Simulation summary

a-InZnO (In:Zn = 1:3), O atom (bonded to 3 In and 1 Zn at 1.95 to 2.32 Å), melt-quench model no. 7, without defects by r²SCAN (remark: such values missed their lab check; a learned potential made the glass) → ¹⁷O quadrupolar coupling constant C_Q 2.14 MHz, asymmetry η_Q of the quadrupole coupling tensor 0.71
non-crystalline InGaZnO4 formed by cooling at 270 kelvin per picosecond, O atom (bonded to 2 In and 1 Zn; 3.49 Å from the defect) at an O vacancy with one H 3.5 Å away (charge -1; as H on metal; the missing O was bonded to 1 In and 3 Zn; the metals nearest to the vacant site are In at 1.6 Å, In at 1.8 Å, Zn at 2.0 Å, Zn at 3.6 Å and In at 3.9 Å) by LAK on r2SCAN geometries (remark: such values missed their lab check; a learned potential made the glass; metals trap two of the electrons, and in HSE06 such forms are almost never as stable as charge +1; includes a lasting rearrangement of the glass) → ¹⁷O quadrupolar coupling constant C_Q 4.85 MHz
a-InGaO (In:Ga = 1:1), O atom (bonded to 2 In and 1 Ga at 1.84 to 2.13 Å), melt-quench model no. 5, without defects by r²SCAN (remark: such values missed their lab check; a learned potential made the glass) → ¹⁷O quadrupolar coupling constant C_Q 5.45 MHz, asymmetry η_Q of the quadrupole coupling tensor 0.14
a-InGaO (In:Ga = 1:5), O atom (bonded to 2 In and 1 Ga; 3.66 Å from the defect) at interstitial H (charge +1; as a hydroxyl; nearest metals Ga at 2.3 Å, Ga at 2.5 Å, In at 2.5 Å, Ga at 2.6 Å and Ga at 3.0 Å) by r²SCAN (remark: such values missed their lab check; a learned potential made the glass) → ¹⁷O quadrupolar coupling constant C_Q 5.05 MHz, asymmetry η_Q of the quadrupole coupling tensor 0.54
amorphous Ga-Zn oxide (Ga:Zn = 1:5), O atom (bonded to 4 Zn; 3.62 Å from the defect) at an O vacancy (charge 0; the missing O was bonded to 1 Ga and 3 Zn; nearest metals Zn at 1.5 Å, Zn at 1.6 Å, Zn at 1.6 Å, Ga at 2.6 Å and Zn at 3.2 Å) by LAK on r2SCAN geometries (remark: such values missed their lab check; a learned potential made the glass) → ¹⁷O quadrupolar coupling constant C_Q 2.69 MHz
amorphous phase of In-Ga-Zn-O with 3:2:1 cation stoichiometry, O atom (bonded to 2 Ga; 2.87 Å from the defect) at an O vacancy holding one H (charge -1; as H on metal; the missing O was bonded to 2 In, 1 Ga and 1 Zn; nearest metals Ga at 2.1 Å, In at 2.1 Å, Zn at 2.5 Å, In at 2.5 Å and In at 3.6 Å) by r²SCAN (remark: such values missed their lab check; a learned potential made the glass; metals trap two of the electrons, and in HSE06 such forms are almost never as stable as charge +1; includes a lasting rearrangement of the glass) → ¹⁷O quadrupolar coupling constant C_Q 4.70 MHz, asymmetry η_Q of the quadrupole coupling tensor 0.45
a-GaZnO (Ga:Zn = 2:1), O atom (bonded to 2 Ga and 1 Zn at 1.83 to 1.98 Å) (the higher in coupling of 2 such), melt-quench model no. 8, without defects by HSE06 on r2SCAN geometries (remark: such values missed their lab check; a learned potential made the glass) → ¹⁷O quadrupolar coupling constant C_Q 5.65 MHz
amorphous phase of In-Ga-Zn-O with 1:3:2 cation stoichiometry, O atom (bonded to 1 In, 1 Ga and 1 Zn; 3.53 Å from the defect) at an O vacancy holding one H (charge -1; as H on metal; the missing O was bonded to 2 Ga and 1 Zn; nearest metals Ga at 1.5 Å, Ga at 1.7 Å, Zn at 2.3 Å, Ga at 3.2 Å and Ga at 3.3 Å) by HSE06 on r2SCAN geometries (remark: such values missed their lab check; a learned potential made the glass; metals trap two of the electrons, and in HSE06 such forms are almost never as stable as charge +1) → ¹⁷O quadrupolar coupling constant C_Q 5.16 MHz